First-principles data

Within LAK on r²SCAN geometries, a Zn atom (bonded to 4 O at 1.91 to 2.05 Å) in low-density amorphous InGaZnO4 (5.53 g/cm³) (quenched, defect-free, sample ID 1) (remark: such values missed their lab check; a learned potential made the glass) is found to have a ⁶⁷Zn NQCC (C_Q) of 17.5 MHz.
Within PBEsol, adsorbed Re cluster of size n = 6 on W(110) (unreacted on the surface) (remark: the same calculation in r2SCAN+rVV10 missed its lab check) is found to have an energy of the heaped or upright form less the flat-lying form of 1.22 eV.
Within CCSD(T)//ωB97X-D3(BJ), the gas-phase dissociative electron attachment e⁻ + TeHPh → TeH⁻ + Ph (remark: not checked against measurements) is found to have a thermodynamic threshold (T = 0 K) of 0.68 eV.
The reaction aniline → NHPh* + H* (by N-H scission, on the surface's metal atoms) on ruthenium (0001) surface with an ordered (2×2) oxygen adlayer in hcp hollows at 1/4 monolayer coverage (A = 1.01 nm², P = 10 Pa) was studied in transition-state theory on rev-vdW-DF2//r²SCAN+rVV10 (remark: this method missed its lab check on sticking probabilities; assumes that the H is carried off; with estimated vibrations), where its log10 of net reaction events per site per second at 150 °C, disregarding competing reactions equals -2.4, its log10 of net reaction events per site per second at 250 °C, disregarding competing reactions equals 0.2, its log10 of net reaction events per site per second at 350 °C, disregarding competing reactions equals 0.4 and its log10 of net reaction events per site per second at 450 °C, disregarding competing reactions equals 0.2.
Within B3LYP-D4/C-PCM, Si(OH)3-SiH2OH(aq) (starting structure, before any attack on the bond at the dash) is found to have a distance between the central Si and the leaving Si of 2.342 Å.
Within HSE06, a substitutional La impurity at the Hf site complexed with an interstitial H atom in monoclinic HfO2 (charge -1, spin 1/2, about C1 symmetry, nucleus: Hf with 7 O at 2.03 to 2.26 Å and 1 H at 2.37 Å, with the most spin) (remark: hardly checked against measurements for such a metal; this charge is never the stable one; the orbital term is left out, and may be large; the isotropic part lacks core polarization) is found to have a ¹⁷⁷Hf HFC principal value Aii (lowest in magnitude) of -5.39 MHz, a ¹⁷⁷Hf A-tensor eigenvalue of intermediate magnitude of -23.1 MHz and a ¹⁷⁷Hf A-tensor eigenvalue of largest magnitude of -32.1 MHz.
Within scalar-relativistic r²SCAN, a two-atom system of uncharged F and Mg in free space (lowest state found, impact parameter b = 0, vs. Ecm) (remark: not checked against measurements) is found to have a minimum approach distance at an energy of 1 eV of 1.285 Å, a minimum approach distance at an energy of 3 eV of 1.239 Å, a minimum approach distance at an energy of 10 eV of 1.133 Å, a minimum approach distance at an energy of 30 eV of 0.977 Å, a minimum approach distance at an energy of 100 eV of 0.716 Å and a minimum approach distance at an energy of 300 eV of 0.4916 Å.
Within PBEsol, Si3N4 (P63/m) (β-Si3N4-type phase, (0001)[-12-10] slip system, shear with all other strains free to relax) (remark: the same calculation in r2SCAN missed its lab check; the crystal gives way abruptly) is found to have an ideal shear strength (first maximum of the true stress) of 23.7 GPa.
A substitutional Ti impurity at the Hf site in ordered Hf0.5Zr0.5O2 (Pc) (polar orthorhombic phase, Hf and Zr in alternate (001) planes, charge +1, spin 1/2, about C1 symmetry, nucleus: O with 1 Hf at 2.13 Å, 1 Ti at 2.14 Å, 1 O at 2.29 Å and 1 Zr at 2.29 Å, with the most spin) was studied in r²SCAN on HSE06 geometries (remark: a lower, rearranged state exists; in a test radical the isotropic part was over 25% off the all-electron value), where its ¹⁷O A_iso equals -84.5 MHz and its ¹⁷O axial hyperfine parameter b with A∥ = a + 2b equals -85.9 MHz.
The etch step (*O)2(*S)SiF + HF(g) + H2O(g) → (*O)(*S)SiF2 + *OH + H2O(g) (HF breaking the Si-O back bond, with H2O as the proton's relay; S in place of one of the site's O neighbours) on silanol-terminated alpha-cristobalite SiO2 (101) surface, 4.9 OH nm⁻², all single silanols (1.63 nm² slab cell) was studied in ωB97M-V//r²SCAN+rVV10 with a CCSD(T) cluster correction (remark: not checked against measurements; a better way to the gas may need less), where its desorption energy (E_des) of the gas-phase product equals 0.37 eV.
Within PBEsol ΔSCF on r²SCAN+rVV10 geometries, a surface Si atom (bonded to 2 Si, and to Cl and Nb of the adsorbate; 0.2 Å above the adsorbate-free surface's top heavy atom) beside reacted NbCl5 (split into Cl2Nb (on Si) and 3 × Cl (on Si)) on bare Si(100) in the p(2×2) buckled-dimer reconstruction (surface concentration Γ = 0.85 nm⁻²) (remark: its lab check passed, but had no case like this; other products may be lower) is found to have a binding energy Eb of the silicon 2p3/2 level with respect to the vacuum level of the surface without adsorbates (calibrated to one measured line) of 104.89 eV and a ΔBE(Si 2p3/2) vs. the substrate peak of 0.55 eV.
Within r²SCAN+rVV10, an O atom (bonded to 2 H, and to Ti of the surface) of intact adsorbed H2O on clean (100) surface of TiN (surface concentration Γ = 0.86 nm⁻²) is found to have an oxygen–hydrogen bond length of 0.97 Å, an O–Ti(surf) bond length of 2.29 Å and a height above the topmost non-hydrogen atom of the adsorbate-free surface of 2.2 Å.
A Cl atom (bonded to Al; accepting 2 H bonds from O) of intact adsorbed AlCl on hydroxyl-covered (0001) face of alpha-Al2O3 bearing 15.3 bridged OH groups per square nanometre (surface concentration Γ = 0.73 nm⁻²) was studied in HSE06 ΔSCF on r²SCAN+rVV10 geometries (remark: not checked against measurements; partly dissociated, with a bond stretched by over 18%), where its core-level Cl 2p3/2 binding-energy shift (relative to Cl bonded to Al in gaseous aluminium monochloride) equals -3.87 eV.
Within ωB97M-V//ωB97X-D3(BJ), the gas-phase dissociative ionization e⁻ + RhCp(CO)(py) → RhCp(py)⁺ (rearranged) + CO + 2 e⁻ (py: pyridine) (remark: not checked against measurements) is found to have a thermodynamic threshold (T = 0 K) of 7.47 eV.
a two-atom system of uncharged He and Ga in free space (pair energy minus the sum of the isolated-atom energies, lowest state found) was studied in scalar-relativistic Hartree-Fock (remark: not checked against measurements), where its interaction energy at a separation of 0.07 Å equals 7599.7 eV, its interaction energy at a separation of 0.1 Å equals 4460.3 eV, its interaction energy at a separation of 0.125 Å equals 3119.4 eV, its interaction energy at a separation of 0.15 Å equals 2280.5 eV, its interaction energy at a separation of 0.2 Å equals 1312.0 eV and its interaction energy at a separation of 0.25 Å equals 805.3 eV.
Within r²SCAN on r²SCAN+rVV10 geometries, a surface Sn atom (bonded to 5 O, and to O of the adsorbate; 1.4 Å below the adsorbate-free surface's top heavy atom) beside the adsorbed product of the step MoO2Cl2 → MoO2Cl* + Cl* on bare rutile SnO2(110) (coverage 0.78 per nm²) (remark: the product may have lower forms) is found to have a ground-state Bader charge of Sn of 2.55 e and a final-state partial charge on Sn from Bader analysis, including the charge of the core hole of 2.85 e.
Within r²SCAN with spin–orbit coupling + Boltzmann transport, ε-InNi (P6/mmm) (remark: the same calculation in r2SCAN missed its lab check) is found to have an electron-phonon resistivity at 295 K along [100] of 25.5 uOhm cm, an electrical resistivity due to phonon scattering at 295 K, current along c of 3.55 uOhm cm and an orientationally averaged phonon-limited resistivity at 295 K of 8.33 uOhm cm.
Within HSE06, wurtzite AlN with Nd on 16.7% of the cation sites (stress-free, one quasi-random Al40Nd8N48 cell) is found to have a static dielectric constant perpendicular to c at fixed strain of 9.92 and a clamped static relative permittivity along the c axis of 11.90.
Within LAK on r²SCAN geometries, an O atom (bonded to 3 In and 1 Ga at 1.91 to 2.35 Å) in amorphous InGaZnO_x (In/Ga/Zn molar ratio 3/2/1) (quenched, defect-free, sample ID 2) (remark: such values missed their lab check; a learned potential made the glass) is found to have an oxygen-17 quadrupolar coupling C_Q of 1.42 MHz.
Within r²SCAN+rVV10//rev-vdW-DF2, the dissociation step *CH3C → *CH3 + *C on the Si-terminated (110) facet of Mo5Si3 (remark: not checked against measurements) is found to have a ΔEr (each adsorbed species calculated separately) of 0.83 eV.
Within RPBE//rev-vdW-DF2, the reaction MoO(OH)I2* + H* → MoOI2* + H2O* on Mo(111) (remark: the barrier may be far too high, as the path may not begin at the reactant's lowest pose; probably too high; only an estimate, as no saddle converged) is found to have an E_act vs. separately adsorbed reactants of 2.53 eV.
Within ωB97M-V//r²SCAN+rVV10, the ligand transfer Cl* + CF3COOH → CF3COO* + HCl, which hands CF3COO to a top Ni atom (originally bonded to 5 Cl) on (10-14)-oriented NiCl2 surface (1.44 nm² slab cell) (remark: r2SCAN+rVV10 missed its lab check on barriers; a lower path may exist) is found to have an Ea from the adsorbed state of 0.97 eV, a transition-state energy relative to the separated reactants of 0.04 eV, a reverse reaction barrier with the products still adsorbed of 0.10 eV and an overall energy barrier, desorption included (largest energy rise from any state to any later state) of 1.43 eV.
Within ωB97M-V//ωB97X-D3(BJ), the gas-phase fragmentation of PtF3⁺ to F⁺ and neutral PtF2 (remark: not checked against measurements; a ground state's spin is unsure) is found to have a dissociation energy at 0 K of 7.95 eV.
Within transition-state theory on rev-vdW-DF2//r²SCAN+rVV10, the reaction Ge2H6(g) + H* → GeH3* + GeH4(g) (exchange with a surface group; the molecule's Ge atom gives one of its own H atoms to the leaving group, and takes the surface's) at a surface Ge atom next to Ge on H-covered Si(001)-2×1 (2.36 nm² cell) (remark: not checked against measurements) is found to have a log10 of the surface reaction rate constant in s⁻¹, starting from the adsorbed state, at 800 °C of 7.4.
a two-atom system of uncharged Ti and Hg in free space (pair energy minus the sum of the isolated-atom energies, lowest state found) was studied in scalar-relativistic ωB97M-V (remark: not checked against measurements), where its interaction energy at a separation of 2.2 Å equals 1.772 eV, its interaction energy at a separation of 2.4 Å equals 0.840 eV and its interaction energy at a separation of 2.6 Å equals 0.421 eV.
Within PBEsol, a lone Cu adatom on an Co-doped Cu(100) surface (1/4 of top-layer sites substituted) (remark: the added element's arrangement is assumed) is found to have a d_min(adatom–Co) at the lowest-energy adsorption site of 2.36 Å, a height h at the preferred adsorption site, above the top atom of the clean surface of 1.54 Å, a Bader charge at the most stable site of -0.03 e and a magnitude of the adatom's Hirshfeld magnetic moment (spin only) at the lowest-energy site of 0.04 μ_B.
Within transition-state theory on r²SCAN-D4//ωB97M-V, the gas-phase reaction MoO2I2 + H2 → MoO2HI + HI (remark: not checked against measurements) is found to have a log10(k_obs/s⁻¹) under pseudo-first-order conditions, 100 Pa co-reactant, 200 °C of -11.6, a log10(k_obs/s⁻¹) under pseudo-first-order conditions, 100 Pa co-reactant, 300 °C of -8.8 and a log10(k_obs/s⁻¹) under pseudo-first-order conditions, 100 Pa co-reactant, 400 °C of -6.8.
Within DD-RSH-CAM, a substitutional Cl impurity at the O site in anatase TiO2 (remark: this method missed its lab check on levels) is found to have a 300 K emission peak width (FWHM) for capture of a VBM hole by the 0 charge state of 0.71 eV.
As at a substitutional site complexed with a lattice vacancy in cubic diamond (C) (charge 0, spin 1/2, about C2h symmetry, nucleus: C with 4 C at 1.54 to 1.56 Å, 2.47 Å from the atom with the most spin, mean of 4 alike) was studied in r²SCAN on HSE06 geometries (remark: in a test radical the isotropic part was over 25% off the all-electron value), where its ¹³C Fermi contact term a equals 7.16 MHz and its dipolar ¹³C hyperfine coupling constant T (A∥ = a_iso + 2T) equals 1.86 MHz.
the reaction Ta((CH3)3CN)* → Ta(CH3C(CH2)(CH3)N)* + H* on N-terminated ε-TaN(10-11) was studied in harmonic transition-state theory on RPBE//rev-vdW-DF2, where its log10 kf(200 °C) in s⁻¹ equals 8.6, its log10 kf(300 °C) in s⁻¹ equals 9.3, its log10 kf(400 °C) in s⁻¹ equals 9.8 and its log10 of the backward rate constant in site⁻¹ s⁻¹ at 300 °C and unit coverages equals 2.2.
interstitial hydrogen at the coincidence boundary between RuAl(110) and the Si-terminated (111) surface of 3C-SiC (one solute per 1.64 nm² of interface, lattice-matched at 13:20 surface cells with a 16.1° twist, mismatch strain of 0.8% and -1.3% taken up by SiC) was studied in r²SCAN (remark: not checked against measurements; an idealized interface, with no sites tried inside the SiC), where its E_seg^FS, interstitial solute from bulk RuAl to the RuAl fracture surface (negative = bound) equals -1.11 eV.
Within HSE06 on r²SCAN geometries, an ordered alloy formed by replacing 1 out of every 6 Al atoms with Ga in AlN (P63mc) (B4 parent lattice, cell formula Al5GaN6, cell symmetry P31m, total charge 0, shear plane (10-10), shear direction [-12-10], all other stresses zero) (remark: not checked against measurements; earlier instabilities weren't tested) is found to have a theoretical shear strength estimated at the r2SCAN peak-stress strain of 19.8 GPa.